1. RbSn2AsBr2 [P-6m2], +1.5% shear strain between [1-100] and [11-20]: DFT-PBEsol mean distance to the nearest neighbour 3.103 Å, shortest distance from As to its first shell of neighbours 2.936 Å, longest distance from As to its first shell of neighbours 2.953 Å
2. AlAuIn2Sb4 [P-4m2], constrained to the In2GaAlSb4 lattice: DFT-PBE mean distance to the nearest neighbour 2.750 Å, mean distance from the Au site to its 4 nearest neighbours 2.705 Å